Simulation summary

At the PBEsol on rescaled r2SCAN geometries (VASP) level, Sb on Al's site at the coherent twin boundary on (111) in Al [No. 225] (remark: not checked against measurements) shows an E_seg at the site nearest the fault plane, negative for binding of -0.103 eV.
At the r2SCAN ΔSCF level, N_{i}-P_{C} in 4H-SiC (4H polytype, charge 0, on the C site with 4 Si at 1.88 to 1.90 Å, atom: Si with 3 C at 1.87 to 2.05 Å, 1 N at 2.06 Å and 1 P at 2.14 Å, 2.1 Å from the defect) (remark: such values missed their lab check; the frozen core may make Si's shifts 10 to 20% too large) shows a Si 2p XPS chemical shift vs. the equivalent site in the defect-free crystal of -0.01 eV, a Si 2p core-level binding energy shift relative to the average over Si sites in the perfect crystal of -0.03 eV, an initial-state Si 2p binding-energy shift with respect to the corresponding site in the pristine crystal of 0.14 eV and a ΔE_B(Si 2p) due to final-state effects (vs. the same site in the pristine host) of -0.15 eV.
At the transition-state theory on rev-vdW-DF2//r2SCAN+rVV10 level, the reaction [C4H12NSi]* + Mo(C6H6)2 → [C4H12NSi]Mo(C6H6)* + C6H6 at a full inhibitor layer of bis(dimethylamino)dimethylsilane (bound by SiMe2(NMe2)2 + H* → SiC4H12N* + C2H7N; 2.1 per nm²), less one molecule per cell, on a-SiO2 slab with 4.1 surface OH per nm² (A = 1.45 nm², P = 10 Pa) (remark: not checked against measurements; a structure isn't fully relaxed; from a constrained structure, not a true saddle; one patch of a glass that a learned potential made; the reference layer relaxed to a lower form; the slab has a lower form; with estimated vibrations) shows a log10 of the net rate per site in s⁻¹ at 150 °C, ignoring competing reactions of -24.4, a log10 of the net rate per site in s⁻¹ at 250 °C, ignoring competing reactions of -19.9 and a log10 of the net rate per site in s⁻¹ at 350 °C, ignoring competing reactions of -16.7.
At the harmonic transition-state theory on RPBE//rev-vdW-DF2 level, the reaction CH3CCH2* + O* → CH3CCH* + OH* on W(110) (remark: a lower path, on which other bonds change too, may exist) shows a log10 of the forward rate constant in s⁻¹ at 200 °C, per site at unit coverages of 0.1, a log10 of the forward rate constant in s⁻¹ at 300 °C, per site at unit coverages of 2.4, a log10 of the forward rate constant in s⁻¹ at 400 °C, per site at unit coverages of 4.0 and a log₁₀(k_−1/s⁻¹), reverse step, per site with θ = 1 for each reacting adsorbate, T = 300 °C of 1.2.
At the HSE06 on r2SCAN geometries level, an O atom (bonded to 3 In and 1 Zn at 1.98 to 2.16 Å) in a-InGaZnO4 (defect-free, melt-quenched sample 1) (remark: such values missed their lab check; a learned potential made the glass) shows a C_Q(¹⁷O) of -2.42 MHz.
According to PBEsol ΔSCF on r2SCAN+rVV10 geometries, a surface Hf atom (bonded to 6 O, and to N of the adsorbate; 1.0 Å below the adsorbate-free surface's top heavy atom; one of 3 alike) beside the adsorbed product of the step Hf(NEtMe)4 → Hf(NEtMe)3* + NEtMe* on bare m-HfO2(-111) surface (at a coverage of 0.76/nm²) (remark: its lab check passed, but had no case like this; its calibration, in a metal, may not carry over; the product may have lower forms; less sure for a transition metal in a compound) has a Hf 4f7/2 binding energy (referenced to the vacuum level of the adsorbate-free surface, calibrated to one measured line) of 21.21 eV.
According to PBE0-D3(BJ)//ωB97X-D3(BJ), the splitting of a free CBr3I molecule into neutral CBr3 and I fragments (remark: not checked against measurements) has a 0 K bond dissociation energy of 1.56 eV.
At the RPBE//rev-vdW-DF2 level, SiCl(CH3)2 adsorbed on Co(0001) (remark: the same calculation in rev-vdW-DF2 missed its lab check; some starts fell apart, so it may be short-lived) shows a ΔE_form (ref. CH4(g), SiH4(g), HCl(g), H2(g)) of -0.27 eV.